Formula	Symmetry	Case	Theory	Result	lab value
rhombohedral In4Al3NP6	R3m, #160	-	DFT-PBEsol	frequency of the lowest Γ-point optical mode (negative values denote imaginary frequencies) -46.85 cm-1	-
monoclinic Ta2O5	C2/m, #12	-1% biaxial strain parallel to (100)	DFT-PBEsol	frequency of the lowest Γ-point optical mode (negative values denote imaginary frequencies) 81.00 cm-1; mean high-frequency relative permittivity 3.776; mean long-wavelength refractive index 1.943	unstrained Ta2O5 (phase not stated): electronic permittivity = 4.84 (refractive index squared), refractive index = 2.24 (single crystal, at 514.5 nm)
trigonal Pt3Cd2Cu	P-3m1, #164	constrained to the Pt3Ag2Cu lattice	DFT-PBEsol	frequency of the lowest Γ-point optical mode (negative values denote imaginary frequencies) 33.63 cm-1	-
monoclinic CsKCd2SPo2	Cm, #8	+1.2% biaxial strain parallel to (001)	DFT-HSE06	frequency of the lowest Γ-point optical mode (negative values denote imaginary frequencies) 38.69 cm-1	-
RaPbSe2	R-3m	-	HISS	frequency of the lowest Γ-point optical mode (negative values denote imaginary frequencies) 29.89 cm-1	-
tetragonal CdSc2ZrO	P4/mmm, #123	-	HISS	frequency of the lowest Γ-point optical mode (negative values denote imaginary frequencies) 136.3 cm-1	-
orthorhombic Sr2Zn3O5	Immm, #71	-	PET-OMat-S (machine-learned potential)	frequency of the lowest Γ-point optical mode (negative values denote imaginary frequencies) 60.23 cm-1	-
monoclinic ordered PbSi0.5Ge1.5	Cm, #8	-	DFT-r2SCAN	frequency of the lowest Γ-point optical mode (negative values denote imaginary frequencies) 41.35 cm-1	-
tetragonal BSi2As	I-42d, #122	-	DFT (LDA)	frequency of the lowest Γ-point optical mode (negative values denote imaginary frequencies) 146.1 cm-1	-
Mg3ZnS2Te2	Pmm2	-	DFT-PBEsol	frequency of the lowest Γ-point optical mode (negative values denote imaginary frequencies) 38.65 cm-1; mean high-frequency relative permittivity 5.665; mean long-wavelength refractive index 2.380	-
orthorhombic ordered Ba2Zn0.5Cd0.5	Cmmm, #65	-3% biaxial strain parallel to (001)	DFT-PBEsol	frequency of the lowest Γ-point optical mode (negative values denote imaginary frequencies) 38.18 cm-1	-
ScCo2Sn	Fm-3m	+3% biaxial strain in the (001) plane	DFT-PBEsol	frequency of the lowest Γ-point optical mode (negative values denote imaginary frequencies) 165.6 cm-1	-